The (001) surface of Ge (germanium) (hydrogen-terminated film, 9.9 Å thick) was studied in PBEsol, where its excess energy per unit surface area vs. the bulk and free H2 molecules equals 0.601 J m-2.
The (10-10) surface of 2H-SiC [P63mc] (10.7 Å film, hydrogen-capped) was studied in PBEsol, where its excess energy per unit surface area vs. the bulk and free H2 molecules equals -0.014 J m-2.